Calculated properties

Formula & Symmetry & System & Method & Result \\
\hline
Mo2IrCo5 & Amm2 & - & DFT-LDA & density of states within about 0.2 eV of the Fermi energy 1.099 states/eV per atom; largest on-site spin moment 0.001 μ_B \\
Mg5Sn3 & P4/mmm & - & GGA-PBEsol & lowest Γ-point phonon frequency excluding acoustic modes (imaginary reported as negative) 29.93 cm⁻¹ \\
SrCu3 & R-3m & - & PBEsol+D3(BJ) & calculated band gap 0.00 eV \\
Co2Ag3Al3 & P4/mmm & - & GGA-PBEsol & heat of formation -0.09 eV per atom \\
ZrTiPt2Si2 & R3m & - & GGA-PBEsol & heat of formation -1.01 eV per atom \\
Cd4S3Te & Pm & - & Stillinger-Weber (force field) & G_Hill 33.66 GPa; Young's modulus (Voigt–Reuss–Hill average) 84.13 GPa; νH 0.250; vL (polycrystal) 4.407 km/s; vt (polycrystal) 2.545 km/s; θD from elastic constants 280.8 K \\
FeIrO4 & I41md & - & r²SCAN & magnetization M 0.28 μ_B/atom \\
YSc2Ge4 & Immm & - & r²SCAN & average volume per atom 20.0 Å^3/atom \\
NbMnFe & Imma & +1% uniaxial strain along [100] & r²SCAN & calculated band gap 0.00 eV \\
Na2ZnSnSe4 & I-42m & at 2 GPa & MACE-MPA-0 (machine-learned potential) & average volume per atom 23.8 Å^3/atom \\
V2TaGe6 & C222 & - & r²SCAN & density of states within about 0.2 eV of the Fermi energy 0.471 states/eV per atom \\
SrBi2O6 & P-31m & +2% uniaxial strain along [11-20] & evGW0@PBEsol & calculated Eg^dir 2.916 eV; median energy of optical transitions 8.784 eV \\